{"compound": "SiO2(101) (α-cristobalite, 4.9 single silanols/nm²)", "system": "gain peak (mostly the antisymmetric N-C stretch of CH3 bonded to N) in the infrared difference spectrum (after less before, reacting groups only, field normal to the surface, 20 cm-1 line width) of the step Zr-O-H* + Hf(NMe2)4 → Zr-O-Hf(NMe2)3* + HNMe2 (earlier: ZrCl4 binds at O-H and loses Cl as HCl, then H2O replaces the grafted group's Cl with OH, releasing HCl (three times)), 1.6 nm² per periodic cell", "method": "r2SCAN+rVV10", "remark": "such values missed their lab check in r2SCAN+rVV10; the product may have lower forms", "harmonic vibrational wavenumber ν̃ [cm-1]": 1177}